Simulation summary

InGaZnO₄ (amorphous, low density, 4.75 g/cm³), Zn atom (bonded to 4 O at 1.87 to 2.10 Å), quenched, defect-free, sample ID 2 by LAK on r²SCAN geometries (remark: such values missed their lab check; a learned potential made the glass) -> ⁶⁷Zn C_Q 19.7 MHz